## amorphous ternary oxide containing indium and gallium in a mole ratio of 1 to 5, O atom (neighbours Ga at 1.88 Å (which has 4 O), Ga at 1.88 Å (4 O), Ga at 1.94 Å (4 O); 2.22 Å from the defect) at an O vacancy (charge +2; the missing O was bonded to 2 In and 2 Ga; nearest metals Ga at 1.7 Å, Ga at 2.2 Å, In at 2.5 Å, In at 2.9 Å and Ga at 3.1 Å)
r²SCAN results
remark: not checked against measurements; a learned potential made the glass; includes a lasting rearrangement of the glass; without the cell's charged background, about 0.2 eV higher per unit of positive charge; with the core hole its sign may differ
O 1s BE shift (initial state only) vs. mean O BE of the defect-free film: 1.00 eV
initial-state ΔBE(O 1s) vs. the same atom without the defect: 0.94 eV